DFT results

Zr3TaSi2 in Fmm2, Nb substituting for Ta, 1 in 6 / PET-OMat-S (machine-learned potential) / substitutional energy -0.08 eV
lead(II) zirconate in Imma, Nb on the Zr site (NbZr), 1 in 6 / optB86b-vdW (remark: doubtful: it includes the strain energy of another functional's geometry) / substitutional energy 3.26 eV
Cd3Zn4Te7 in P1, Bi on the Te site (BiTe) (site 3 of 7), 1 in 14 / r²SCAN+D4 (remark: doubtful: it includes the strain energy of another functional's geometry) / substitutional energy 2.02 eV
Hf4ZnInC2 in P-6m2, Ge on the In site (GeIn), 1 in 4 / DFT-HSE06 / substitutional energy -0.19 eV
HgZn2S3 in P21, Ag on the Hg site (AgHg), 1 in 4 / DFT-PBEsol / substitutional energy 0.75 eV
PdRhSe3 in R-3, Nb on the Rh site (NbRh), 1 in 6 / WC (remark: doubtful: it includes the strain energy of another functional's geometry) / substitutional energy -0.68 eV
Au12CuIn3 in P4/mmm, Pb on the In site (PbIn) (site 1 of 2), 1 in 6 / r²SCAN+SOC (remark: doubtful: it includes the strain energy of another functional's geometry) / substitutional energy 1.15 eV
SiC2N4 in Pn-3m, Mo on the Si site (MoSi), 1 in 8 / r²SCAN+D3(BJ)-ATM / substitutional energy 3.42 eV
TaPd2 in Immm, In substituting for Ta, 1 in 9 / DFT-HSE06 (remark: doubtful: it includes the strain energy of another functional's geometry) / substitutional energy 0.19 eV
HfWSi in Pnma, Nb substituting for Hf, 1 in 8 / LAK (remark: doubtful: it includes the strain energy of another functional's geometry) / substitutional energy 0.60 eV
D03 Fe3Ga in Fm-3m, Cu substituting for Fe (next to 8 Fe), 1 in 24 / DFT-r2SCAN / substitutional energy 0.54 eV
Ga2SeTe2 in Cc, Cl on the Se site (ClSe), 1 in 6 / TM (remark: doubtful: it includes the strain energy of another functional's geometry) / substitutional energy 0.19 eV
GaAl6NP6 in Cm, Cd on the Al site (CdAl) (site 2 of 6), 1 in 18 / TM (remark: doubtful: it includes the strain energy of another functional's geometry) / substitutional energy 2.12 eV
In5Ga2As7 in Cm, Sn on the Ga site (SnGa) (site 1 of 2), 1 in 6 / DFT (LDA) (remark: doubtful: it includes the strain energy of another functional's geometry) / substitutional energy 0.67 eV
In5AlP4Sb2 in P3m1, S on the Sb site (SSb) (site 1 of 2), 1 in 6 / DFT-PBEsol (remark: doubtful) / substitutional energy -0.74 eV
Ag2HgGeSe2Te2 in C2, Ga substituting for Hg, 1 in 4 / DFT-PBEsol (remark: doubtful: it includes the strain energy of another functional's geometry) / substitutional energy -0.27 eV
Sc5S6 in C2/m, Y substituting for Sc (site 3 of 3), 1 in 15 / r²SCAN+rVV10 / substitutional energy -0.18 eV
Ti2Ni in Fd-3m, Ge on the Ni site (GeNi), 1 in 8 / SOGGA (remark: doubtful: it includes the strain energy of another functional's geometry) / substitutional energy -0.81 eV
orthorhombic AgCNS, Te on the Ag site (TeAg), 1 in 8 / DFT-PBEsol / substitutional energy 1.45 eV
zinc-blende gallium monoarsenide, Re on the Ga site (ReGa), 1 in 16 / MACE-MPA-0 (machine-learned potential) / substitutional energy 2.73 eV
SrTaNO2 in I4cm, Y on the Sr site (YSr), 1 in 8 / PET-MAD-S 1.6 (machine-learned potential) / substitutional energy -0.05 eV
Ni6HfGe4 in P-6m2, Fe on the Ni site (FeNi) (11-fold site), 1 in 18 / r²SCAN+rVV10 (remark: doubtful: a missing or small moment may come from starting with too little spin, or none) / substitutional energy 0.90 eV
Pd6Sn2Te in P-62m, Pb on the Pd site (PbPd) (13-fold site), 1 in 18 / MACE-MPA-0 (machine-learned potential) / substitutional energy 1.43 eV
y-YPS, Sc on the Y site (ScY), 1 in 8 / DFT-HSE06 / substitutional energy 0.82 eV